Simulation summary

gas-phase dissociation WCl5(SMe2) → WCl5 + Me2S by r2SCAN-D4//ωB97X-D3(BJ) (remark: not checked against measurements) → energy required to break the bond at T = 0 K 0.97 eV
Si, Os interstitial, charge +1, spin 1/2, about D2d symmetry, nucleus: Si with 4 Si at 2.36 to 2.38 Å and 1 Os at 2.75 Å, 2.75 Å from the atom with the most spin, mean of 2 alike by DD-PBE0 on HSE06 geometries (remark: sensitive to the k-mesh) → net unpaired spin inside the atomic Voronoi polyhedron 0.023 electrons